CePt2 (Fd-3m); HSE06+D3; energy of formation: -1.26 eV per atom